DFT results

hybrid DFT (HSE06) run on W on Hf's site near the interface of amorphous HfO2 on amorphous InGa3Zn2O8, 0.6 Å into the amorphous HfO2 from interface 2, at a site bonded to 6 O (remark: one site in one model; one charge is only metastable; this method missed its lab check) finished: (+1/0) charge transition level above the a-InGa3Zn2O8 VBM = 3.50 eV, (+1/0) charge transition level below the CBM of amorphous InGa3Zn2O8 = -0.64 eV, (+1/0) charge transition level above the a-HfO2 VBM = 3.43 eV, (+1/0) charge transition level below the CBM of amorphous HfO2 = 2.13 eV
DFT (r2SCAN) run on interstitial-type O defect near the boundary of non-crystalline Al2O3 on non-crystalline InGa3Zn2O8, 0.9 Å into the amorphous InGa3Zn2O8 from interface 2, bonded to 1 Al + 1 Ga + 1 O at charge +2, bonded to 1 Ga + 1 In + 1 Zn at charge -2 (remark: one site in one model; a metastable level in HSE06; the glass itself may hold the carrier; includes a wider rearrangement of the stack; the defect moves or rebonds away from this site; not converged with the cell's size; its depth differs with its charge; the same calculation in HSE06 missed its lab check) finished: (0/-1) charge transition level above the a-InGa3Zn2O8 VBM = 0.70 eV, (-1/-2) charge transition level above the a-InGa3Zn2O8 VBM = 0.46 eV